compound  case  theory  length of the new In-O bond in the product [Å]
hydroxylated monoclinic HfO2(-111), with 2.3 terminal OH and 2.3 bridging OH per nm²  reaction O-H* + InMe3 → O-InMe2* + CH4 (first ligand exchange), 1.31 nm² cell  r2SCAN+rVV10  2.17
α-Al2O3(0001) hydroxylated to 5.1 terminal OH/nm² and 5.1 bridging OH/nm²  reaction O-H* + InMe3 → O-InMe2* + CH4 (first ligand exchange), simulation box cross-sectional area: 1.37 nm2  r2SCAN+rVV10  2.26